cubic Au7Nb [Im-3m]
functional: GGA-PBEsol
remark: doubtful: the cell and its end members may not have kept one structure
enthalpy of mixing ΔH_mix with respect to pure Im-3m niobium and Im-3m gold: 155.8 meV per atom